Computed values

[PBEsol] Y₅Si₃ (P6₃/mcm, No. 193), In_Si, 1 out of 12: substitutional energy = 1.03 eV